Calculated properties

crystal & space group & system & method & surface formation energy [J/m²] \\
\hline
Y2NiIr & P21/m & (20-1) surface, no spin & r2SCAN meta-GGA & 1.19 \\
Fe2GeO5 & P-1 & (101) surface & r2SCAN meta-GGA & 1.00 \\